Computed values

| Formula | Space group | Case | Theory | Remark | Result |
|---|---|---|---|---|---|
| Rh₂Cr | - | film, in (010) orientation,, approximately 14 Å in thickness, {10-10}-oriented in the parent hexagonal frame, cobalt in place of the outermost rhodium | DFT (PBEsol) | doubtful | avg. NN distance r_NN 2.548 angstrom; out-of-plane distance between the outermost atoms 11.84 angstrom; substituent–host NN distance in the slab 2.478 angstrom |
| Zn₃CdS₃Te | Cm | Bi at the S position (Bi_S) (site 3 of 3), 1 of 12 replaced | r2SCAN-L | doubtful: it includes the strain energy of another functional's geometry | substitutional energy 2.69 eV |